Computed values

compound, system, method, Einstein wavenumber ν̃_E in the stiffest direction with the remaining atoms held fixed [cm⁻¹], "ν̃_E (intermediate-stiffness axis, all other atoms fixed) [cm⁻¹]", Einstein-oscillator wavenumber ν̃_E for one atom vibrating along its axis of smallest force constant in an otherwise rigid lattice [cm⁻¹]
4H-carborundum, "defect pair of oxygen in an interstitial position and an aluminum dopant on a silicon site, 4H polytype, charge 0, Cs symmetry, atom: the defect's O, with 1 C, 1 Si and 1 Al as neighbours", r²SCAN, 920, 654, 301